Calculated properties

Q: What does r2SCAN+rVV10 give for PbB2O3F2 in Pc?
A: The bulk modulus K is 65 GPa.

Task: estimate the r2SCAN result for Al2GaScO6 in R3.
Answer: bulk modulus K 221 GPa